At the ωB97M-V//ωB97X-D3(BJ) level, the gas-phase dissociation LaCl3(py)⁺ → LaCl2(py) + Cl⁺ (py: pyridine) (remark: not checked against measurements) shows a D(0 K) of 8.64 eV.